| Formula | Symmetry | System | Theory | Relative contribution of molybdenum s orbitals to the Fermi-level density of states of an unsupported layer [%] | Monolayer Mo(d) PDOS fraction at E_F [%] | Relative contribution of oxygen s orbitals to the Fermi-level density of states of an unsupported layer [%] | O-p fraction of N(E_F) for the isolated layer [%] |
|---|---|---|---|---|---|---|---|
| MoO3 | Pm | orbitals: Mo O | r2SCAN+rVV10 | 0.0 | 36 | 0.0 | 63 |